First-principles data

Compound; Symmetry; Case; Functional; Remark; Result
gas-phase reaction ZrCl3(Me-amd) → ZrCl3 + Me-amd; -; Me-amd: N,N'-dimethylacetamidinato; CCSD(T)//PBE0-D3(BJ); "not checked against measurements; the program warned about an electronic state"; BDE_298 482.9 kJ/mol
amorphous In-Ga-Zn oxide (In:Ga:Zn = 3:1:1); -; "O atom (bonded to 2 In, 1 Ga and 1 Zn; 2.79 Å from the defect) at an O vacancy holding one H (charge -1; as H on metal; the missing O was bonded to 2 In and 1 Zn; nearest metals In at 1.6 Å, In at 2.1 Å, In at 2.2 Å, Zn at 2.6 Å and Zn at 3.1 Å)"; LAK on r2SCAN geometries; "such values missed their lab check; a learned potential made the glass; it may ionize in a larger cell; metals trap two of the electrons, and in HSE06 such forms are almost never as stable as charge +1"; oxygen-17 quadrupolar coupling C_Q -2.06 MHz
Al in place of Ga at the 180° domain wall on (10-10) in wurtzite GaN; -; the zigzag inversion boundary IDB*, charge 0, one defect per 99 Å² of wall, wall moving held flat; PBEsol on r2SCAN+rVV10 geometries; not checked against measurements; "domain-wall step barrier through the defect, easier direction 3.352 eV; E_b (wall step through the defect, harder direction) 3.371 eV; highest overall energy barrier for domain-wall motion past the defect in the easier direction 3.356 eV; overall activation energy for the domain wall to cross the defect, harder direction 3.371 eV; energy barrier for moving the defect-free domain wall over the same wall area 3.305 eV"
La-doped monoclinic Hf₀.₅Zr₀.₅O₂ (P21/c) with La on 6.25% of cation sites and charge-compensating vacancies on 1.56% of O sites; -; epitaxial constraint: polar phase (111), biaxial strain +3%, orientation of lowest energy for this phase, 1 SQS, Hf₁₅Zr₁₅La₂O₆₃; PBEsol; not checked against measurements; "orientationally averaged static dielectric constant, clamped cell 21.7; ε_⊥ at constant strain (long axis ≈55°, twofold axis ≈55° to the film normal, normal within the obtuse monoclinic angle) 21.4; mean high-frequency relative permittivity 5.23; ε_min^S (static, smallest principal value) 18.0; intermediate principal value of the clamped static dielectric tensor 22.2; maximum principal value of the clamped static dielectric tensor (constant strain) 24.8"
β-Si3N4; P63/m; B on Si's site next to P on Si's site, in its lowest form at each charge; HSE06; "the pair may not be bound; not checked against measurements"; "formation energy change ΔE_form at the VBM for defect charge -2 and a -1.5% hydrostatic change in cell volume -125 meV; formation energy change ΔE_form at the VBM for defect charge -2 and a +1.5% hydrostatic change in cell volume 105 meV; E_form(ε_biax = -2%) − E_form(ε_biax = 0), (001) plane, q = -2, E_F = E_V -111 meV; E_form(ε_biax = +2%) − E_form(ε_biax = 0), (001) plane, q = -2, E_F = E_V -55 meV; formation enthalpy change of the defect in charge state -2 with uniaxial loading along [100] to -1% strain, preferred orientation, Fermi energy at the valence-band edge -34 meV; formation enthalpy change of the defect in charge state -2 with uniaxial loading along [100] to +1% strain, preferred orientation, Fermi energy at the valence-band edge -31 meV"
amorphous SiO2 with 4.1 OH per nm²; -; "reaction O-H* + Hf(NMe2)4 → O-Hf(NMe2)3* + HNMe2 (Hf(NMe2)4 = tetrakis(dimethylamido)hafnium) at a full inhibitor layer of butyl(dimethylamino)dimethylsilane (bound by SiMe2(nBu)(NMe2) + H* → SiC6H15* + C2H7N; 2.1 per nm²), less one molecule per cell,, 1.45 nm² cell"; rev-vdW-DF2//r2SCAN+rVV10; "not checked against measurements; from a constrained structure, not a true saddle; one patch of a glass that a learned potential made; the slab has a lower form"; "E_TS − E(separated reactants) -0.88 eV; surface reaction barrier starting from the adsorbed state 0.13 eV"
bare W(110); -; reaction Mo(cht)(CO)3 → Mo(cht)(CO)2* + CO* (Mo(cht)(CO)3 = tricarbonyl(cycloheptatriene)molybdenum), 1.13 nm² cell; rev-vdW-DF2//r2SCAN+rVV10; not checked against measurements; ΔE, separated reactants → adsorbed products, annealed surface -5.97 eV
titanium trialuminide; I4/mmm, no. 139; Ti self-interstitial, D0₂₂ phase; r2SCAN; "not checked against measurements; its lowest form is Ti on Al's site plus Al interstitial; uses lower magnetic states in which it wasn't relaxed"; "saddle-point volume minus initial-state volume for a basal-plane jump 4.1 Å³; harmonic TST attempt frequency (Vineyard) for basal-plane hops 15 THz; unstable-mode frequency (magnitude) at the saddle point for a jump in the ab plane 3.2 THz"
gas-phase oxidative addition Rh(C2H4)(acac) + SiH2Cl2 → Rh(SiH2Cl)(C2H4)(acac)Cl; -; acac: acetylacetonate; transition-state theory with Eckart tunneling on PBE0-D3(BJ)//ωB97X-D3(BJ); "the same calculation in ωB97M-V missed its lab check on rates; in ωB97M-V at 300 °C it's limited by collisions, so only an upper bound; overstated, as the saddle lies below the reactants; may be far slower at low pressure"; "log₁₀ of the second-order rate constant (cm³ molecule⁻¹ s⁻¹) in the infinite-pressure limit at 100 °C -9.6; log₁₀ of the second-order rate constant (cm³ molecule⁻¹ s⁻¹) in the infinite-pressure limit at 200 °C -9.5; log₁₀ of the second-order rate constant (cm³ molecule⁻¹ s⁻¹) in the infinite-pressure limit at 300 °C -9.5; log₁₀ of the second-order rate constant (cm³ molecule⁻¹ s⁻¹) in the infinite-pressure limit at 400 °C -9.6"
Si₃₀C₁₀O₅₅H₃₀ model of organosilicate glass (SiCOH) with a methyl-to-silicon ratio of 1:3; -; one triplet O2 molecule, guest in the most stable position of one cell, its centre 2.56 Å from the nearest atom of the empty glass, nearest guest–host pair O–H at 2.65 Å; r2SCAN+rVV10; "not checked against measurements; the glass is a bond-switching model; the search can miss sites where the gas takes an electron or reacts"; "E_sol (vs. free gas, < 0 if bound) -0.25 eV; E_sol(with ZPE) − E_sol(without ZPE) 0.02 eV"
CH₂C(O)CHC(CH₂)O* + O* → CH₂C(O)CHC(CH)O* + OH* on Rh(111); -; -; optB88-vdW//rev-vdW-DF2; not checked against measurements; ΔE of reaction with adsorbates at infinite separation 0.88 eV
heavily boron-doped ZnO (P63mc, 6.25% of the zinc replaced, 2.6×10²¹ dopant atoms/cm³); -; neutral dopants on a regular lattice, r2SCAN cell of the dopant-free crystal, SOC off; HSE06 on r2SCAN geometries; this method missed its lab check; "shift of the absorption onset to higher energy on filling the rigid bands of the undoped host with as many electrons 1.999 eV; electron effective mass from the plasma frequency (undoped host, rigid bands, same n) 0.550 mₑ; unscreened plasma frequency ħω_p (rigid-band model of the undoped host, same electron density) 2.57 eV"